Simulation summary

At the rev-vdW-DF2 level, the reaction cyclo[C(CH2O)CHCHCHCH]* → cyclo[C(CH2)CHCHCHCH]* + O* on Ir(100) (remark: the barrier may be too low, as DFT didn't follow the whole path) shows a transition-state O–C bond length for the bond being broken of 2.19 Å, a modulus of the imaginary harmonic frequency of the transition structure on a rigid slab of 165 cm-1, a q_ads(TS), net Bader charge of -0.77 e and a ZPE correction to Ea,fwd of -0.07 eV.